Computed values

Calculations on interstitial N in Hf3ZrN4 (space group P63/mmc) with DFT-r2SCAN yield an E_bind (single N interstitial) of -1.71 eV, a relaxation volume Ω_rel of an interstitial nitrogen atom of 12.4 Å³ and a change in total magnetic moment of the cell on adding one N atom of 0.00 μ_B.
With DFT-HSE06, we obtain for rhombohedral CsScSe2 (space group R-3m) a theoretical min. direct gap of 2.93 eV and a theoretical band gap with SOC of 2.01 eV.